DFT results

## interstitial H in the near-interface region of the HfO₂/Ga-terminated GaAs(001) system, 2.5 Å into the GaAs from interface 2, the lower cation-terminated (001) face of GaAs against HfO2, bonded to 1 As at charge +1, bonded to 1 Ga at charge -1
HSE06 results
remark: one site in one model; shallow levels aren't counted; its depth differs with its charge
most stable defect charge state with the Fermi energy at the valence-band maximum of GaAs: 1 e
stable charge q at the GaAs conduction-band edge Fermi level position: -1 e